DFT results

| Crystal | Symmetry | System | Functional | Remark | Result |
|---|---|---|---|---|---|
| hexagonal Ni2AsSb (11-20) surface | P-6m2, No. 187 | slab thickness = 7.5 Å | DFT-PBEsol | - | density of electronic states g(E) within roughly 0.2 eV on either side of the Fermi level 0.595 states/eV per atom |
| W3MoTe8 | Pmm2 | neutral W vacancy (site 2 of 3), 24-atom cell, from the pure elements | DFT (r2SCAN) | doubtful: it includes the strain energy of another functional's geometry | defect formation enthalpy ΔHf 2.7 eV |
| tetragonal SrCa2PbO | P4/mmm, No. 123 | - | DFT-PBEsol | - | formation enthalpy -1.6 eV/atom |
| monoclinic HfO2 | P21/c | N substituting for O (4-fold site), 6.25% N | DFT (r2SCAN) | doubtful | largest local spin magnetic moment μ_spin 0.502 μB |